Simulation summary

When MnFe2Pd4Ni5 (No. 25) is calculated with LDA, the magnetization M is 0.4 μB/atom.

When AgCrS2 (No. 160) (+2% strain along [0001], no Poisson relaxation) is calculated with r²SCAN+rVV10, the magnetization M is 0.8 μB/atom.